First-principles data

BEEF-vdW, on RPBE's structures predicts that the (110) surface of BaIrO2 in Cmcm has an adsorption energy of O by BEEF-vdW of 1.28 eV, an adsorption energy of CO by BEEF-vdW of -1.06 eV and an adsorption energy of O less that of CO by BEEF-vdW of 2.33 eV.
BEEF-vdW, on RPBE's structures predicts that a (1 0 0) slab of Ta$_{8}$C$_{7}$ in Fm-3m, no. 225 (slab: large) has an adsorption energy of O by BEEF-vdW of -1.39 eV.